Calculated properties

We ran HSE06+D3 on C10H2F2O2S2 in C2/c and found that its m_e* is 4.54 m_e.

When ordered Zn0.5Mg0.5S0.25Se0.75 in No. 156 is calculated with r²SCAN, the m_e* is 0.17 m_e.

We ran HSE12+SOC on C4H5BrN2O in No. 2 (under 3 GPa) (remark: doubtful) and found that its m_e* is 2.11 m_e.

When Li2SnTe3 in No. 9 is calculated with GGA-PBEsol, the m_e* is 0.47 m_e.

We ran rev-vdW-DF2 on HfTi2S6 in No. 12 (in the unit cell of HfZr2S6) (remark: doubtful) and found that its m_e* is 1.07 m_e.

When C6Al2Cl10N2S4 in No. 2 (under 1 GPa) is calculated with HSE06+D3(BJ) (remark: doubtful), the m_e* is 2.03 m_e.

We ran r²SCAN on ordered Rb0.5K0.5Cu2Cl2I in No. 6 and found that its m_e* is 0.41 m_e.

When Mg2BeCd3Te6 in No. 156 (ε_biax = -1.5% in the (0001) plane, all other strains zero) is calculated with mBJ, the m_e* is 0.20 m_e.